β-Ga2O3 in C2/m, Ca on Ga's site next to interstitial Li, charge +1, spin 1/2, on the Ga site with 6 O at a mean 2.00 Å, about C1 symmetry, nucleus: Ga with 6 O at 1.94 to 2.07 Å, 2.07 Å from the atom with the most spin by PBEsol on HSE06 geometries → ⁶⁹Ga quadrupolar coupling constant C_Q 11.4 MHz, local spin population from Voronoi analysis -0.004 electrons